DFT results

Zr2ScN2 (space group #71) by phonons alone in r2SCAN, at 300 K → electronic mean free path ℓ at T = 300 K from r²SCAN, with any spin–orbit coupling correction included 3.8 nm, intrinsic (phonon-limited) resistivity ρe-ph at T = 300 K (r²SCAN plus SOC correction, if any) 39.30 μΩ cm
ScHf3 (space group P63/mmc) by the Boltzmann equation for a metal (on r2SCAN's electron-phonon coupling, with PBEsol's spin-orbit correction) → electronic mean free path ℓ at T = 300 K from r²SCAN, with any spin–orbit coupling correction included 5.0 nm, resistivity due to electron-phonon scattering at 300 K 47.55 μΩ cm, ρ(300 K) for 8 nm × 8 nm wire (r2SCAN, SOC-corrected where applicable) 53.1 μΩ cm, electron Drude lifetime τD at T = 300 K from r2SCAN, with spin–orbit correction if any 11.0 fs, resistivity along the most resistive direction divided by that along the least resistive (r²SCAN, any spin-orbit correction included) 1.02, ρph(300 K) along the best-conducting direction (r2SCAN, SOC-corrected where applicable) 47.25 μΩ cm
Sc6GeS5 (space group #12) by phonons alone in r2SCAN, at 300 K → electronic mean free path ℓ at T = 300 K from r²SCAN, with any spin–orbit coupling correction included 5.3 nm, intrinsic (phonon-limited) resistivity ρe-ph at T = 300 K (r²SCAN plus SOC correction, if any) 24.76 μΩ cm
Rh6Sn3B2Bi2 (space group P-62m) by the Boltzmann equation for a metal (on r2SCAN's electron-phonon coupling, with PBEsol's spin-orbit correction) → electronic mean free path ℓ at T = 300 K from r²SCAN, with any spin–orbit coupling correction included 5.4 nm, intrinsic (phonon-limited) resistivity ρe-ph at T = 300 K (r²SCAN plus SOC correction, if any) 60.24 μΩ cm, ρ(300 K) for 8 nm × 8 nm wire (r2SCAN, SOC-corrected where applicable) 76.8 μΩ cm, Drude relaxation time at 300 K 12.98 fs, resistivity along the most resistive direction divided by that along the least resistive (r²SCAN, any spin-orbit correction included) 2.15, ρph(300 K) along the best-conducting direction (r2SCAN, SOC-corrected where applicable) 49.49 μΩ cm
TiO (space group #189) by phonons alone in r2SCAN, at 300 K → electronic mean free path ℓ at T = 300 K from r²SCAN, with any spin–orbit coupling correction included 24.2 nm, intrinsic (phonon-limited) resistivity ρe-ph at T = 300 K (r²SCAN plus SOC correction, if any) 24.90 μΩ cm
PtPd5Sr4P6 (space group #71) by the Boltzmann equation for a metal (on r2SCAN's electron-phonon coupling, with PBEsol's spin-orbit correction) → electronic mean free path ℓ at T = 300 K from r²SCAN, with any spin–orbit coupling correction included 5.4 nm, intrinsic (phonon-limited) resistivity ρe-ph at T = 300 K (r²SCAN plus SOC correction, if any) 67.37 μΩ cm, ρ(300 K) for 8 nm × 8 nm wire (r2SCAN, SOC-corrected where applicable) 69.7 μΩ cm, Drude relaxation time at 300 K 9.0 fs, resistivity along the most resistive direction divided by that along the least resistive (r²SCAN, any spin-orbit correction included) 2.56, ρph(300 K) along the best-conducting direction (r2SCAN, SOC-corrected where applicable) 53.55 μΩ cm
PbTi2Si3 (space group #59) by the Boltzmann equation for a metal (on r2SCAN's electron-phonon coupling, with PBEsol's spin-orbit correction) → electronic mean free path ℓ at T = 300 K from r²SCAN, with any spin–orbit coupling correction included 4.4 nm, intrinsic (phonon-limited) resistivity ρe-ph at T = 300 K (r²SCAN plus SOC correction, if any) 71.55 μΩ cm, ρ(300 K) for 8 nm × 8 nm wire (r2SCAN, SOC-corrected where applicable) 79.8 μΩ cm, electron Drude lifetime τD at T = 300 K from r2SCAN, with spin–orbit correction if any 11.9 fs, resistivity anisotropy ρ_max/ρ_min 2.64, ρel-ph (T = 300 K, lowest-resistivity direction) 53.44 μΩ cm
MnP-type MoAs by phonons alone in r2SCAN, at 300 K → electronic mean free path ℓ at T = 300 K from r²SCAN, with any spin–orbit coupling correction included 3.7 nm, intrinsic (phonon-limited) resistivity ρe-ph at T = 300 K (r²SCAN plus SOC correction, if any) 56.49 μΩ cm
ε-Fe2N-type W2C by the Boltzmann equation for a metal (on r2SCAN's electron-phonon coupling, with PBEsol's spin-orbit correction) → electronic mean free path ℓ at T = 300 K from r²SCAN, with any spin–orbit coupling correction included 2.0 nm, resistivity due to electron-phonon scattering at 300 K 60.25 μΩ cm, ρ(300 K) for 8 nm × 8 nm wire (r2SCAN, SOC-corrected where applicable) 67.6 μΩ cm, electron Drude lifetime τD at T = 300 K from r2SCAN, with spin–orbit correction if any 4.0 fs, resistivity along the most resistive direction divided by that along the least resistive (r²SCAN, any spin-orbit correction included) 1.11, ρph(300 K) along the best-conducting direction (r2SCAN, SOC-corrected where applicable) 56.31 μΩ cm; vs experimental value: W2C (L'3 type, hexagonal, P63/mmc): resistivity = 80 μΩ cm
Zr2YN3 (space group #139) by phonons alone in r2SCAN, at 300 K → electronic mean free path ℓ at T = 300 K from r²SCAN, with any spin–orbit coupling correction included 5.2 nm, intrinsic (phonon-limited) resistivity ρe-ph at T = 300 K (r²SCAN plus SOC correction, if any) 22.60 μΩ cm
ZrNi3Zn9 (space group C2/m) by phonons alone in r2SCAN, at 300 K → electronic mean free path ℓ at T = 300 K from r²SCAN, with any spin–orbit coupling correction included 6.5 nm, resistivity due to electron-phonon scattering at 300 K 28.28 μΩ cm
alpha2-AlTi3 by phonons alone in r2SCAN, at 300 K → electronic mean free path ℓ at T = 300 K from r²SCAN, with any spin–orbit coupling correction included 6.0 nm, intrinsic (phonon-limited) resistivity ρe-ph at T = 300 K (r²SCAN plus SOC correction, if any) 50.97 μΩ cm
NbTi3C (space group #12) by phonons alone in r2SCAN, at 300 K → electronic mean free path ℓ at T = 300 K from r²SCAN, with any spin–orbit coupling correction included 1.7 nm, resistivity due to electron-phonon scattering at 300 K 110.12 μΩ cm
In2AsSe (space group P4/mmm) by phonons alone in r2SCAN, at 300 K → electronic mean free path ℓ at T = 300 K from r²SCAN, with any spin–orbit coupling correction included 12.1 nm, intrinsic (phonon-limited) resistivity ρe-ph at T = 300 K (r²SCAN plus SOC correction, if any) 14.25 μΩ cm
anti-CdI2-type Ag2F by phonons alone in r2SCAN, at 300 K → electronic mean free path ℓ at T = 300 K from r²SCAN, with any spin–orbit coupling correction included 15.9 nm, intrinsic (phonon-limited) resistivity ρe-ph at T = 300 K (r²SCAN plus SOC correction, if any) 15.25 μΩ cm
Ac4N3 (space group #166) by the Boltzmann equation for a metal (on r2SCAN's electron-phonon coupling, with PBEsol's spin-orbit correction) → electronic mean free path ℓ at T = 300 K from r²SCAN, with any spin–orbit coupling correction included 4.8 nm, resistivity due to electron-phonon scattering at 300 K 62.37 μΩ cm, ρ(300 K) for 8 nm × 8 nm wire (r2SCAN, SOC-corrected where applicable) 62.3 μΩ cm, electron Drude lifetime τD at T = 300 K from r2SCAN, with spin–orbit correction if any 9.9 fs, resistivity along the most resistive direction divided by that along the least resistive (r²SCAN, any spin-orbit correction included) 5.60, ρph(300 K) along the best-conducting direction (r2SCAN, SOC-corrected where applicable) 45.29 μΩ cm
W2AlSi3 (space group P4mm) by the Boltzmann equation for a metal (on r2SCAN's electron-phonon coupling, with PBEsol's spin-orbit correction) → electronic mean free path ℓ at T = 300 K from r²SCAN, with any spin–orbit coupling correction included 8.2 nm, resistivity due to electron-phonon scattering at 300 K 23.86 μΩ cm, ρ(300 K) for 8 nm × 8 nm wire (r2SCAN, SOC-corrected where applicable) 37.5 μΩ cm, electron Drude lifetime τD at T = 300 K from r2SCAN, with spin–orbit correction if any 15.9 fs, resistivity along the most resistive direction divided by that along the least resistive (r²SCAN, any spin-orbit correction included) 2.62, ρph(300 K) along the best-conducting direction (r2SCAN, SOC-corrected where applicable) 18.94 μΩ cm
Zn2PtSc3 (space group #164) by the Boltzmann equation for a metal (on r2SCAN's electron-phonon coupling, with PBEsol's spin-orbit correction) → electronic mean free path ℓ at T = 300 K from r²SCAN, with any spin–orbit coupling correction included 3.1 nm, intrinsic (phonon-limited) resistivity ρe-ph at T = 300 K (r²SCAN plus SOC correction, if any) 50.16 μΩ cm, ρ(300 K) for 8 nm × 8 nm wire (r2SCAN, SOC-corrected where applicable) 61.8 μΩ cm, electron Drude lifetime τD at T = 300 K from r2SCAN, with spin–orbit correction if any 6.6 fs, resistivity along the most resistive direction divided by that along the least resistive (r²SCAN, any spin-orbit correction included) 1.39, ρph(300 K) along the best-conducting direction (r2SCAN, SOC-corrected where applicable) 45.46 μΩ cm
NbZr3C4 (space group #166) by phonons alone in r2SCAN, at 300 K → electronic mean free path ℓ at T = 300 K from r²SCAN, with any spin–orbit coupling correction included 4.8 nm, intrinsic (phonon-limited) resistivity ρe-ph at T = 300 K (r²SCAN plus SOC correction, if any) 36.96 μΩ cm
LiCd3 (space group P63/mmc) by phonons alone in r2SCAN, at 300 K → electronic mean free path ℓ at T = 300 K from r²SCAN, with any spin–orbit coupling correction included 16.8 nm, intrinsic (phonon-limited) resistivity ρe-ph at T = 300 K (r²SCAN plus SOC correction, if any) 7.56 μΩ cm
LaBa3O4 (space group #12) by phonons alone in r2SCAN, at 300 K → electronic mean free path ℓ at T = 300 K from r²SCAN, with any spin–orbit coupling correction included 7.9 nm, intrinsic (phonon-limited) resistivity ρe-ph at T = 300 K (r²SCAN plus SOC correction, if any) 33.18 μΩ cm
BaPdSi (space group P213) by phonons alone in r2SCAN, at 300 K → electronic mean free path ℓ at T = 300 K from r²SCAN, with any spin–orbit coupling correction included 12.4 nm, resistivity due to electron-phonon scattering at 300 K 38.85 μΩ cm
CuAsSe (space group #31) by phonons alone in r2SCAN, at 300 K → electronic mean free path ℓ at T = 300 K from r²SCAN, with any spin–orbit coupling correction included 6.1 nm, intrinsic (phonon-limited) resistivity ρe-ph at T = 300 K (r²SCAN plus SOC correction, if any) 36.93 μΩ cm
GaCaGe (space group #194) by phonons alone in r2SCAN, at 300 K → electronic mean free path ℓ at T = 300 K from r²SCAN, with any spin–orbit coupling correction included 6.4 nm, resistivity due to electron-phonon scattering at 300 K 110.72 μΩ cm
Zr3YN4 (space group #221) by phonons alone in r2SCAN, at 300 K → electronic mean free path ℓ at T = 300 K from r²SCAN, with any spin–orbit coupling correction included 5.4 nm, intrinsic (phonon-limited) resistivity ρe-ph at T = 300 K (r²SCAN plus SOC correction, if any) 16.88 μΩ cm
AuMoTi2 (space group #123) by the Boltzmann equation for a metal (on r2SCAN's electron-phonon coupling, with PBEsol's spin-orbit correction) → electronic mean free path ℓ at T = 300 K from r²SCAN, with any spin–orbit coupling correction included 3.6 nm, intrinsic (phonon-limited) resistivity ρe-ph at T = 300 K (r²SCAN plus SOC correction, if any) 35.74 μΩ cm, ρ(300 K) for 8 nm × 8 nm wire (r2SCAN, SOC-corrected where applicable) 44.0 μΩ cm, electron Drude lifetime τD at T = 300 K from r2SCAN, with spin–orbit correction if any 8.2 fs, resistivity along the most resistive direction divided by that along the least resistive (r²SCAN, any spin-orbit correction included) 1.03, ρph(300 K) along the best-conducting direction (r2SCAN, SOC-corrected where applicable) 35.34 μΩ cm
Mg3Ga (space group Pm-3m) by phonons alone in r2SCAN, at 300 K → electronic mean free path ℓ at T = 300 K from r²SCAN, with any spin–orbit coupling correction included 12.1 nm, intrinsic (phonon-limited) resistivity ρe-ph at T = 300 K (r²SCAN plus SOC correction, if any) 8.10 μΩ cm
Cu3Si2 (space group #166) by phonons alone in r2SCAN, at 300 K → electronic mean free path ℓ at T = 300 K from r²SCAN, with any spin–orbit coupling correction included 10.6 nm, resistivity due to electron-phonon scattering at 300 K 10.26 μΩ cm
Zr4N (space group #64) by phonons alone in r2SCAN, at 300 K → electronic mean free path ℓ at T = 300 K from r²SCAN, with any spin–orbit coupling correction included 5.8 nm, resistivity due to electron-phonon scattering at 300 K 52.70 μΩ cm
Ag3MgSc4 (space group #47) by phonons alone in r2SCAN, at 300 K → electronic mean free path ℓ at T = 300 K from r²SCAN, with any spin–orbit coupling correction included 3.8 nm, intrinsic (phonon-limited) resistivity ρe-ph at T = 300 K (r²SCAN plus SOC correction, if any) 38.66 μΩ cm
SrCa2Ag4 (space group Immm) by phonons alone in r2SCAN, at 300 K → electronic mean free path ℓ at T = 300 K from r²SCAN, with any spin–orbit coupling correction included 14.5 nm, intrinsic (phonon-limited) resistivity ρe-ph at T = 300 K (r²SCAN plus SOC correction, if any) 13.84 μΩ cm
Hf2ZrSb (space group Cmcm) by the Boltzmann equation for a metal (on r2SCAN's electron-phonon coupling, with PBEsol's spin-orbit correction) → electronic mean free path ℓ at T = 300 K from r²SCAN, with any spin–orbit coupling correction included 2.8 nm, resistivity due to electron-phonon scattering at 300 K 60.60 μΩ cm, ρ(300 K) for 8 nm × 8 nm wire (r2SCAN, SOC-corrected where applicable) 53.4 μΩ cm, electron Drude lifetime τD at T = 300 K from r2SCAN, with spin–orbit correction if any 6.4 fs, resistivity along the most resistive direction divided by that along the least resistive (r²SCAN, any spin-orbit correction included) 2.96, ρph(300 K) along the best-conducting direction (r2SCAN, SOC-corrected where applicable) 42.69 μΩ cm